Simulation summary

When CHCCHCC on the Sc/Si-terminated ScSi(010) surface (c < a < b setting) is calculated with rev-vdW-DF2, the shortest bond from adsorbate C to surface Sc is 2.25 Å, the shortest bond from adsorbate C to surface Si is 1.99 Å, the longest C-C bond length within the adsorbate is 1.43 Å and the longest C-H bond length within the adsorbate is 1.13 Å.